Compound & Symmetry & Case & Method & Remark & Result \\
\hline
orthorhombic Al3 Co1 Cu2 Sc2 Zr1 & Amm2, no. 38 & neutral Zr vacancy defect, supercell size: 36 atoms, reference: pure elements & N12 & doubtful: it includes the strain energy of another functional's geometry & formation energy 3.8 eV \\
GeBi2Se4 & R3m & - & TPSS & doubtful: it includes the strain energy of another functional's geometry & formation energy -0.4 eV per atom \\
trigonal As1 Hf1 Mo1 & P31m, no. 157 & As-site Ge (9-fold site), site fraction 1/9 & r2SCAN & - & substitution energy 0.7 eV \\
tetragonal As1 Cd4 I1 Se2(100) & I$\bar{4}$2m, no. 121 & 9.3 Å slab & LDA & - & electron affinity 4.2 eV \\
monoclinic Co1 In1 Se3 Ti1 & P2$_1$/m, no. 11 & - & PBEsol+DMFT & - & largest lasting moment of a d shell in the paramagnet 0.982 μB; largest instantaneous moment of a d shell 1.634 μB \\
rhombohedral Ag2 Cu2 In1 & R$\bar{3}$m, no. 166 & - & r2SCAN+D3(BJ)-ATM & doubtful: it includes the strain energy of another functional's geometry & formation energy 0.2 eV per atom \\
tetragonal Ni2 Pt1 Sc3(110) & P4/mmm, no. 123 & 9.0 Å slab & PBEsol & - & calculated band gap 0.0 eV \\
Ba2IrNiZn6 & R-3m & (11-20) surface, 6.6 Å film & PBEsol & - & density of states within about 0.2 eV of the Fermi level 0.511 states/eV per atom \\
rhombohedral Ga2 In2 P1 Sb3(11$\bar{2}$0) & R$\bar{3}$m, no. 166 & 7.9 Å slab & HSE06 & - & work function 4.6 eV \\
tetragonal F8 Fe2 Mn1(101) & I$\bar{4}$2m, no. 121 & 13.0 Å slab & PBEsol & not the ground state & surface energy 0.3 J/m² \\
In4Al4AsP5Sb2 & P1 & - & PBEsol & doubtful: the gap is so narrow that the bands may be inverted & hole mass (harmonic mean over directions) 0.170 m_e \\
hexagonal Ge1 Ir1 Ti1 & P$\bar{6}$2c, no. 190 & Ti-site Nb, site fraction 1/12 & PBEsol & - & density of states within about 0.4 eV of the Fermi level 0.457 states/eV per atom \\
tetragonal Al2 Ce1 Zn2(100) & I4/mmm, no. 139 & 4.2 Å slab & r2SCAN & doubtful & work function 4.0 eV \\
Ba2SiSe5 & Cm & neutral Si vacancy, 32-atom cell, from the pure elements & PBEsol & doubtful: the cell, or its vacuum, may be too small for this result & formation energy 2.9 eV \\
rhombohedral Al2 Hf1 Sc4(10$\bar{1}$1) & R$\bar{3}$m, no. 166 & 8.2 Å slab & LDA & - & work function 3.1 eV \\
monoclinic C1 Ge2 La2 Mn2 & C2/m, no. 12 & neutral Ge vacancy defect, supercell size: 28 atoms, reference: pure elements & r2SCAN+rVV10 & doubtful: it includes the strain energy of another functional's geometry & formation energy -0.3 eV \\
monoclinic Nb1 S5 V1 & P2$_1$/m, no. 11 & 2D sheet, 2 layers thick & HSE06+D3(BJ) & - & density of states within about 0.2 eV of the Fermi level 0.177 states/eV per atom \\
trigonal Bi2 Hf3 P2 Zr1 & P3m1, no. 156 & - & SCAN & doubtful: it includes the strain energy of another functional's geometry & formation energy -0.9 eV per atom \\
orthorhombic Ag4 Zr1 & Immm, no. 71 & - & HSE06 & - & calculated band gap 0.0 eV \\
hexagonal molybdenum phosphide (MoP) & P$\bar{6}$m2, no. 187 & Mo-site Ru, site fraction 1/27 & vdW-DF-cx & - & density of states within about 0.4 eV of the Fermi level 0.411 states/eV per atom \\
hexagonal Ag3 In1 & P6$_3$/mmc, no. 194 & - & HSE06 & doubtful: it includes the strain energy of another functional's geometry & formation energy -0.1 eV per atom \\
Ga3 Mn2 Ti1 & - & (100)-oriented slab, film thickness ca. 8 Å, Miller indices {110} in the underlying tetragonal lattice, Zn substitution at the outermost Ga positions & PBEsol & doubtful & net magnetic moment 0.9 μB per atom \\
cubic Al1 Cu4 & P2$_1$3, no. 198 & Al-site Pb, site fraction 1/8 & HSE06 & - & density of states within about 0.4 eV of the Fermi level 0.183 states/eV per atom \\
orthorhombic Ca2 Ir3 P4 Rh1 & C222, no. 21 & P-site Te (site 1 of 3), site fraction 1/12 & r2SCAN+SOC & doubtful: it includes the strain energy of another functional's geometry & substitution energy 2.8 eV \\